r2SCAN meta-GGA run on In-Zn-O in the amorphous phase (In:Zn at. ratio 5:1), O atom (neighbours In at 2.07 Å (which has 5 O), In at 2.15 Å (6 O), In at 2.18 Å (6 O); 2.62 Å from the defect) at an O vacancy holding one H (charge -1; as H on metal; the missing O was bonded to 4 In; nearest metals In at 1.7 Å, In at 2.4 Å, In at 2.4 Å, In at 2.8 Å and Zn at 3.4 Å) (remark: not checked against measurements; a learned potential made the glass; metals trap two of the electrons, and in HSE06 such forms are almost never as stable as charge +1; without the cell's charged background, about 0.2 eV higher per unit of positive charge; with the core hole its sign may differ) finished: initial-state O 1s binding-energy shift (relative to its element's mean in the defect-free film) = -0.46 eV, initial-state O 1s binding-energy shift (relative to the same atom without the defect) = -0.48 eV